## LiTaO3 [P4/mbm]
GGA-PBEsol results
total energy with respect to the R3c structure: 91.38 meV per atom